DFT results

| crystal | case | theory | remark | initial-state O 1s binding-energy shift (relative to its element's mean in the defect-free film) [eV] | initial-state O 1s binding-energy shift (relative to the same atom without the defect) [eV] |
|---|---|---|---|---|---|
| amorphous InGaZnO4 (cooled at 270 K/ps) | O atom (of a hydroxyl; neighbours Ga at 1.90 Å (which has 4 O), In at 2.30 Å (6 O); H at 0.971 Å; 0.97 Å from the defect) at interstitial H (charge -1; as a hydroxyl; nearest metals Ga at 2.4 Å, In at 2.6 Å, In at 2.6 Å, Zn at 3.0 Å and Ga at 3.2 Å) | r²SCAN | not checked against measurements; a learned potential made the glass; it may ionize in a larger cell; metals trap two of the electrons, and in HSE06 such forms are almost never as stable as charge +1; includes a lasting rearrangement of the glass; without the cell's charged background, about 0.2 eV higher per unit of positive charge; with the core hole its sign may differ | 1.06 | 1.30 |